When ordered Si₀.₂₅Ge₀.₇₅O₂ (P1, No. 1) is calculated with PBEsol, the heat of formation is -1.94 eV per atom. When Ag₄CaSb₂ (R3̄m, No. 166) is calculated with HSE06, the heat of formation is -0.35 eV per atom.